Formula  Space group  Case  Functional  Remark  Result
Ti2Se3  R-3  -  WC  doubtful: it includes the strain energy of another functional's geometry  energy of formation -1.22 eV/atom
Ge2Si4Sn  C2  P replacing Si (site 2 of 8), site fraction 1/16  hybrid DFT (HSE06)  -  calculated widest gap near the Fermi level 0.321 eV; calculated gap between filled and empty levels 0.000 eV